Computed values

P-3m1 SnS2(0001) on P-4m2 InGaSb2(112) [zincblende (110)] by r²SCAN+rVV10 with HSE06 band edges -> hole barrier from SnS$_{2}$ into InGaSb$_{2}$ -2.30 eV, electron barrier from InGaSb$_{2}$ into SnS$_{2}$ -0.128 eV
P63mc Ru7B3(0001) on P63/mmc V2AlC(0001) by r²SCAN+rVV10 -> work of separation 5.94 J/m², minimum interfacial distance 2.40 Å, contact potential difference (CPD) -0.169 eV
TaN(11-20) (P-6m2)/Ba$_{3}$P$_{2}$O$_{8}$(0001) interface by r²SCAN+rVV10 -> minimum interfacial distance 2.31 Å, interfacial dipole 4.63 eV
bilayer with PtTeS on top of ZrNBr by HSE06 with r²SCAN's spin-orbit shift -> calculated bandgap of ZrNBr 2.58 eV, calculated bandgap of PtTeS 1.23 eV
interface of β-Ga$_{2}$O$_{3}$ with β-Al$_{0.25}$In$_{0.25}$Ga$_{1.5}$O$_{3}$, strained to β-Ga$_{2}$O$_{3}$ (010) by a dielectric-dependent hybrid with spin–orbit coupling (remark: this method failed a lab check: barrier for holes) -> hole barrier from β-Ga$_{2}$O$_{3}$ into β-Al$_{0.25}$In$_{0.25}$Ga$_{1.5}$O$_{3}$ -0.0284 eV
TiW(111) [bcc (111)]/hexagonal Si$_{3}$N$_{4}$(10-10) interface, fit 2 by r²SCAN+rVV10 -> minimum interfacial distance 2.13 Å, interfacial dipole -1.25 eV
I41/amd BaCu2O2(001) on Pm-3m BaSnO3(100) by r²SCAN+rVV10 with HSE06 band edges -> hole barrier from BaCu$_{2}$O$_{2}$ into BaSnO$_{3}$ 1.70 eV, electron barrier from BaSnO$_{3}$ into BaCu$_{2}$O$_{2}$ 1.70 eV
Cmcm ZrSi2(010) on Pm-3m Ba3SnO(100), fit 4 by r²SCAN+rVV10 -> minimum interfacial distance 2.15 Å
CuZn(110) deposited on Y$_{2}$O$_{3}$(110) by r²SCAN+rVV10 with HSE06 band edges -> E$_{c}$ − E$_{F}$ at the interface 2.18 eV
Fm-3m Rb2Te(111) on P-3m1 HfS2(0001) by r²SCAN+rVV10 -> work of separation 0.299 J/m², minimum interfacial distance 3.43 Å, interfacial dipole -1.63 eV
Pnma SrCO3(100) on P63/mmc WSe2(0001), fit 2 by r²SCAN+rVV10 -> work of separation 0.268 J/m², minimum interfacial distance 3.04 Å, interfacial dipole -0.0618 eV
Pnma Bi2S3(100) on I-42d CuInS2(110) by r²SCAN+rVV10 -> work of separation 0.418 J/m², minimum interfacial distance 2.32 Å, interfacial dipole -0.689 eV
Ti(0001)/Ti$_{2}$GaN(0001) interface by r²SCAN+rVV10 -> work of separation 4.77 J/m², minimum interfacial distance 2.80 Å, contact potential difference (CPD) 0.366 eV
R-3m YOF(0001) on R-3m NaLuS2(0001) by r²SCAN+rVV10 -> work of separation 0.518 J/m², minimum interfacial distance 2.46 Å, interfacial dipole 1.44 eV
Sn on AlP(110) by DFT (r2SCAN) -> energy per unit interface area 0.791 J/m²
Zr$_{5}$Te$_{4}$(110)/body-centered cubic W(100) interface, fit 4 by r²SCAN+rVV10 -> work of separation 2.61 J/m², minimum interfacial distance 2.73 Å, contact potential difference (CPD) -0.730 eV
CaCN$_{2}$(01-12)/ZnGeP$_{2}$(110) heterojunction by r²SCAN+rVV10 with HSE06 band edges -> hole barrier from CaCN$_{2}$ into ZnGeP$_{2}$ -1.98 eV, electron barrier from ZnGeP$_{2}$ into CaCN$_{2}$ 1.01 eV
BaMg$_{2}$Sb$_{2}$(0001)/BaSnO$_{3}$(100) heterojunction by r²SCAN+rVV10 with HSE06 band edges -> hole barrier from BaMg$_{2}$Sb$_{2}$ into BaSnO$_{3}$ 2.83 eV, electron barrier from BaSnO$_{3}$ into BaMg$_{2}$Sb$_{2}$ 1.41 eV
P-3m1 ZrS2(0001) on P-3m1 CaMg2As2(0001) by r²SCAN+rVV10 with HSE06 band edges -> hole barrier from ZrS$_{2}$ into CaMg$_{2}$As$_{2}$ -1.64 eV, electron barrier from CaMg$_{2}$As$_{2}$ into ZrS$_{2}$ -1.81 eV
P63/mmc Dy(10-10) on I41/amd ZrSiO4(100) by r²SCAN+rVV10 -> minimum interfacial distance 2.38 Å, interfacial dipole -0.0162 eV
LaGa$_{2}$(0001)/KInTe$_{2}$(100) contact by r²SCAN+rVV10 with HSE06 band edges (remark: this method failed a lab check: a barrier's change between two metals on one substrate) -> E$_{c}$ − E$_{F}$ at the interface 0.00917 eV, E$_{F}$ − E$_{v}$ at the interface 1.60 eV
NaScO$_{2}$(10-11)/YCuS$_{2}$(100) heterojunction, fit 2 by r²SCAN+rVV10 with HSE06 band edges -> hole barrier from NaScO$_{2}$ into YCuS$_{2}$ -1.93 eV, electron barrier from YCuS$_{2}$ into NaScO$_{2}$ 1.20 eV
TiSi$_{2}$(021) (Cmcm)/PrBr$_{3}$(10-10) interface by r²SCAN+rVV10 -> minimum interfacial distance 2.74 Å, interfacial dipole 0.632 eV
I4/mmm TaNi2(001) on P-1 In4Sn3O12(01-1) by r²SCAN+rVV10 with HSE06 band edges (remark: this method failed a lab check: a barrier's change between two metals on one substrate) -> E$_{c}$ − E$_{F}$ at the interface -0.306 eV, E$_{F}$ − E$_{v}$ at the interface 3.09 eV
PbSe(100)/LaOF(001) heterojunction by r²SCAN+rVV10 with HSE06 band edges -> hole barrier from PbSe into LaOF 2.37 eV, electron barrier from LaOF into PbSe -3.71 eV
PtGe2 on SiGe(110) by DFT (r2SCAN) -> energy per unit interface area 0.584 J/m²
lead sesquioxide (space group #14) by hybrid DFT (HSE06) -> calculated bandgap 2.00 eV
Im-3m Li(110) on C2/m TiO(20-1) by r²SCAN+rVV10 -> work of separation 1.54 J/m², minimum interfacial distance 1.85 Å, contact potential difference (CPD) 0.680 eV
interface of β-Ga1.75In0.25O3 with β-Ga1.75Al0.25O3, strained to β-Ga1.75Al0.25O3 (010) by a dielectric-dependent hybrid with spin–orbit coupling (remark: this method failed a lab check: barrier for holes) -> hole barrier from β-Ga1.75In0.25O3 into β-Ga1.75Al0.25O3 -0.0475 eV
Cu(100)/Ca$_{2}$Sn(001) interface by r²SCAN+rVV10 (remark: this method failed a lab check: work of separation) -> work of separation 1.86 J/m²
Mg(0001)/ZrB$_{2}$(0001) interface, fit 2 by r²SCAN+rVV10 -> work of separation 4.39 J/m², minimum interfacial distance 2.49 Å, contact potential difference (CPD) -2.30 eV
Fm-3m SrTe(100) on P-3m1 La2O3(0001) by r²SCAN+rVV10 with HSE06 band edges -> hole barrier from SrTe into La$_{2}$O$_{3}$ 1.94 eV, electron barrier from La$_{2}$O$_{3}$ into SrTe -1.13 eV